Calculated properties

1. trigonal CsKZn2P2 in P-3m1: DFT (r2SCAN) directionally averaged hole effective mass (harmonic mean) 0.224 m0, G_VRH 28.69 GPa, E_Hill 69.66 GPa, C11 113.9 GPa, C12 30.17 GPa
2. 87R-SiC in R3m, +1.6% biaxial strain in the (0001) plane: GFN1-xTB (tight binding) (remark: doubtful: the result may have an error that comes from the set-up or the analysis) directionally averaged hole effective mass (harmonic mean) 0.876 m0 [experiment: unstrained SiC (phase not stated): hole mass 1 m_e (mean value)]
3. monoclinic Co2BiAsS2 in P2_1: DFT (r2SCAN) directionally averaged hole effective mass (harmonic mean) 0.512 m0
4. trigonal Sc6O6SeS2 in P-31m: r2SCAN-L directionally averaged hole effective mass (harmonic mean) 0.684 m0
5. tetragonal K2SrTa2O7 in I4/mmm, uniaxial strain ∥ [110]: -2%: DFT-PBEsol directionally averaged hole effective mass (harmonic mean) 1.889 m0, E_strain 3.758 meV per atom, applied uniaxial stress (σ > 0 for tension) -4.220 GPa
6. Ge2N2O in Cmc21, +1.12% shear strain between [100] and [010]: DFT (r2SCAN) directionally averaged hole effective mass (harmonic mean) 1.396 m0, E_strain 0.182 meV per atom, shear stress σs 0.509 GPa
7. monoclinic C13H10N4O5 in C2, under biaxial strain of -1.5% in the (010) plane: rVV10 (remark: doubtful) directionally averaged hole effective mass (harmonic mean) 2.897 m0
8. rhombohedral Cu2NbVO6 in R3, uniaxial strain ∥ [0001]: -3%: DFT (r2SCAN) (remark: doubtful) directionally averaged hole effective mass (harmonic mean) 3.096 m0
9. AgSc4AlSe8 in P-42m, -1.2% uniaxial strain along [100]: DFT-PBEsol directionally averaged hole effective mass (harmonic mean) 0.968 m0, E_strain 0.173 meV per atom, applied uniaxial stress (σ > 0 for tension) -0.157 GPa
10. hexagonal Ca9Te2SeC9 in P-62m: DFT-PBEsol directionally averaged hole effective mass (harmonic mean) 0.437 m0
11. KLiSe in P4/nmm: MS2 (remark: doubtful) directionally averaged hole effective mass (harmonic mean) 1.078 m0
12. Ag5Se2Cl in C2/m, +2.4% biaxial strain in the (001) plane, other dimensions held: DFT (r2SCAN) directionally averaged hole effective mass (harmonic mean) 0.730 m0, E_strain 8.731 meV per atom, mean in-plane normal stress in the tension-positive convention 2.620 GPa
13. cubic barium stannate: WC (remark: doubtful) directionally averaged hole effective mass (harmonic mean) 0.960 m0
14. orthorhombic MgZn5S6 in C222, uniaxial strain ∥ [001]: -3%: DFT (r2SCAN) directionally averaged hole effective mass (harmonic mean) 0.487 m0, median optical transition energy E_med 6.932 eV, E_strain 3.160 meV per atom, applied uniaxial stress (σ > 0 for tension) -1.541 GPa
15. orthorhombic Na2MgCl2Br2 in Cmmm: DFT-PBEsol (remark: doubtful) directionally averaged hole effective mass (harmonic mean) 1.610 m0
16. orthorhombic BaMg3O4 in Cmmm: vdW-DF2 directionally averaged hole effective mass (harmonic mean) 1.132 m0
17. hexagonal La2Se2HF in P-6m2: DFT (LDA) directionally averaged hole effective mass (harmonic mean) 0.941 m0, G_VRH 52.95 GPa, E_Hill 132.7 GPa, C11 175.3 GPa, C12 69.37 GPa
18. 15R-zinc sulfide in R3m, under biaxial strain of +1.5% in the (0001) plane: DFT-PBEsol directionally averaged hole effective mass (harmonic mean) 0.386 m0, E_strain 3.859 meV per atom, mean in-plane normal stress in the tension-positive convention 2.252 GPa [experiment: unstrained ZnS (phase not stated): hole mass 0.57 m_e (weighted average)]
19. As2S3 in P21/m: r2SCAN+D4 directionally averaged hole effective mass (harmonic mean) 0.406 m0, median optical transition energy E_med 2.493 eV
20. tin selenide (SnSe), sheet: DFT (r2SCAN) (remark: doubtful: it relaxed to a cell whose proportions differ from the given one's by over 8%) directionally averaged hole effective mass (harmonic mean) 0.232 m0
21. cubic ThRhP in F-43m: r2SCAN+SOC directionally averaged hole effective mass (harmonic mean) 0.541 m0
22. rhombohedral PbZnTe2 in R3m, under biaxial strain of +2% in the (0001) plane: rVV10 directionally averaged hole effective mass (harmonic mean) 0.343 m0, E_strain 4.765 meV per atom, mean in-plane normal stress in the tension-positive convention 1.021 GPa
23. InAl5As3P3 in P3m1, -0.75% uniaxial strain along [11-20]: DFT-PBEsol directionally averaged hole effective mass (harmonic mean) 0.282 m0, E_strain 0.432 meV per atom, applied uniaxial stress (σ > 0 for tension) -0.808 GPa
24. monoclinic C7H5ClO2 in P2_1: r2SCAN+D3(BJ) (remark: doubtful) directionally averaged hole effective mass (harmonic mean) 2.733 m0